## orthorhombic Cu2NiSn (space group Amm2)
SevenNet-0 (machine-learned potential) results
bulk modulus: 138 GPa

## trigonal BrI2Na3 (space group P-3m1)
PBEsol results
cell volume per atom: 30.5 A^3/atom

## Ti2RuAl3 (space group I-4m2), +2.4% biaxial strain in the (001) plane
PBE results
mean density of states in a window of roughly ±0.4 eV centred on E_F: 0.574 states/eV per atom
energy difference ΔE with respect to the unstrained lattice: 9.140 meV atom⁻¹
average in-plane normal stress (+ tensile, − compressive): 3.756 GPa

## Ba2BiSbO6 (space group R-3)
r²SCAN results
computed band-gap energy: 2.34 eV

## cubic PbZrO3 (space group Pm-3m)
TPSS results
E_f: -2.50 eV/atom

## cubic Fe4HfY (space group F-43m)
PBE results
mean density of states in a window of roughly ±0.2 eV centred on E_F: 0.688 states/eV per atom
degree of spin polarisation around E_F: 13.63 %
maximum local spin moment: 1.837 μ_B

## rhombohedral Ge2N4Sn (space group R3m)
PET-MAD-S 1.6 (machine-learned potential) results
Hill-averaged shear modulus G_H: 129.2 GPa
Young's modulus (Voigt–Reuss–Hill average): 321.9 GPa
elastic tensor component C11: 408.0 GPa
elastic tensor component C12: 127.5 GPa
elastic tensor component C13: 93.79 GPa
elastic tensor component C33: 458.4 GPa

## Pb4SnS3Te2 (space group I4mm)
HSE06 results
remark: doubtful: the step to a band edge, which was taken from another method's bands, may not hold here
computed smallest valence-to-conduction band gap at the same k-point: 0.307 eV

## hexagonal AsCaHg (space group P63/mmc)
SevenNet-0 (machine-learned potential) results
remark: doubtful: the cell is unstable against strain in DFT
elastic tensor component C11: 52.89 GPa
elastic tensor component C12: 76.46 GPa
elastic tensor component C13: 25.47 GPa
elastic tensor component C33: 49.87 GPa
elastic tensor component C44: 9.39 GPa

## tetragonal CoFe2Ni5 (space group P4/mmm)
r2SCAN+rVV10 results
mean density of states in a window of roughly ±0.2 eV centred on E_F: 0.378 states/eV per atom
degree of spin polarisation around E_F: -32.18 %
maximum local spin moment: 3.060 μ_B

## monoclinic O2Si (space group C2/c), -0.8% biaxial strain in the (010) plane
PBE results
electron band mass: 0.54 mₑ
measured: O2Si (amorphous): electron mass = 0.5 m_e (film, tunnelling effective mass, thermally grown thin oxide, Fowler-Nordheim tunnelling)

## orthorhombic AgAl4Cu2Ni (space group Pmmm)
PBE results
a-axis lattice constant: 2.998 Å
b: 5.858 Å
lattice parameter c: 6.301 Å
ρ_calc: 6.027 g/cm³
⟨d_NN⟩: 2.581 Å
minimum first-shell distance around Ag: 2.707 Å

## monoclinic N4PSc5 (space group C2/m), -1.5% uniaxial strain along [010]
PBE results
mean density of states in a window of roughly ±0.2 eV centred on E_F: 0.086 states/eV per atom
energy difference ΔE with respect to the unstrained lattice: 2.713 meV atom⁻¹
uniaxial normal stress (compression negative): -4.376 GPa

## orthorhombic AlGaNP (space group Pmm2)
r²SCAN results
ρ_calc: 3.889 g/cm³
⟨d_NN⟩: 2.066 Å
a-axis lattice constant: 3.487 Å
b: 3.536 Å
lattice parameter c: 4.906 Å
average distance from the P site to its 6 nearest neighbors: 2.670 Å

## zinc-blende CdS
PBEsol results
ρ_calc: 4.831 g/cm³
⟨d_NN⟩: 2.527 Å
a-axis lattice constant: 5.835 Å
average distance from the Cd site to its 4 nearest neighbors: 2.527 Å
measured: density = 4.82 g/cm³ (cubic), a = 5.832 Å (cubic, 300 K)

## orthorhombic AlGaS3 (space group Pmn21)
MACE-MPA-0+D3(BJ) (machine-learned potential) results
E_f: -0.83 eV/atom